First-principles data

1. YSc2InN4 [Pmmm]: DFT-PBEsol formation energy per atom -1.4 eV per atom
2. intermetallic PrCr9Cd2 [R-3m, no. 166]: DFT-PBE formation energy per atom 0.5 eV per atom
3. ordered In0.5Ga0.5Se [P6_3mc, no. 186]: r2SCAN+rVV10 formation energy per atom -0.6 eV per atom
4. intermetallic TaTiW5Mo [R3m, no. 160]: PET-OMat-S (machine-learned potential) formation energy per atom -0.1 eV per atom
5. scandium manganese carbide Sc2Mn21C6 [Fm-3m, no. 225]: DFT-PBE formation energy per atom -0.1 eV per atom
6. Cr2Ca2GeO7 [P-42_1m, no. 113]: PBE+U formation energy per atom -2.5 eV per atom
7. scandium gallium aluminum nitride ScGaAl2N4 [P4/mmm, no. 123]: SevenNet-0 (machine-learned potential) formation energy per atom -1.1 eV per atom
8. iron niobium selenide FeNbSe4 [P2/m, no. 10]: rev-vdW-DF2 formation energy per atom -0.5 eV per atom
9. AlAuAsI [R3m, no. 160]: SevenNet-0 (machine-learned potential) formation energy per atom -0.3 eV per atom
10. NiCoSi4 [R-3m]: DFT (LDA) formation energy per atom -0.6 eV per atom
11. Mg7Mn [Fm-3m]: DFT-PBE (remark: not the ground state) formation energy per atom 0.1 eV per atom
12. hafnium ruthenium nitride HfRuN2 [P-3m1, no. 164]: DFT-PBEsol formation energy per atom -0.5 eV per atom
13. barium mercury oxide BaHgO2 [R-3m, no. 166]: SevenNet-l3i5 (machine-learned potential) formation energy per atom -1.6 eV per atom
14. ordered Mg0.5Zn0.5Cl2 [P2/m, no. 10]: MACE-MPA-0+D3(BJ) (machine-learned potential) formation energy per atom -1.7 eV per atom
15. Hf3Si3N8 [R-3m, no. 166]: DFT-PBE formation energy per atom -1.0 eV per atom
16. ordered NbSe1.5Te0.5 [P3m1, no. 156]: MACE-MPA-0 (machine-learned potential) (remark: doubtful: it includes the strain energy of another functional's geometry) formation energy per atom -0.7 eV per atom
17. VWS3Se [P3m1, no. 156]: DFT (LDA) (remark: doubtful: it includes the strain energy of another functional's geometry) formation energy per atom -1.1 eV per atom
18. LiAsSe2 [Cc, no. 9]: DFT-PBE (remark: doubtful: it includes the strain energy of another functional's geometry) formation energy per atom -0.5 eV per atom
19. Al2SiO5 [Cmcm]: DFT-PBEsol formation energy per atom -3.0 eV per atom; vs expt.: Al2SiO5 (phase not stated): formation enthalpy -619.5 kcal/mol (298 K)
20. ordered PtS0.5Se1.5 [P-3m1, no. 164], ordered P-3m1 structure with 25% unlike-atom pairs: DFT-r2SCAN (remark: doubtful: it includes the strain energy of another functional's geometry) formation energy per atom -0.4 eV per atom
21. lanthanum scandium aluminum oxide LaScAl2O6 [Imm2, no. 44]: DFT-PBE formation energy per atom -3.2 eV per atom
22. Mn2AuZn [P4/mmm]: DFT-PBE (remark: not the ground state) formation energy per atom 0.0 eV per atom
23. GeGa2Se2Te2 [I-4m2, no. 119]: DFT-r2SCAN formation energy per atom -0.2 eV per atom
24. BiSbSeTe2 [R3m, no. 160]: PBE+D3(BJ) formation energy per atom -0.2 eV per atom